First-principles data

- low-density amorphous InGaZnO₄ (4.75 g/cm³), Ga atom (bonded to 4 O; 3.57 Å from the defect) at interstitial H (charge -1; as H on metal; nearest metals Ga at 1.6 Å, In at 2.6 Å, Zn at 2.7 Å, In at 3.4 Å and Ga at 3.6 Å): HSE06 on r²SCAN geometries (remark: such values missed their lab check; a learned potential made the glass; usually not the lowest form at this charge; the sign means little, as η is near 1) quadrupole interaction constant C_Q of the ⁷¹Ga nucleus -13.6 MHz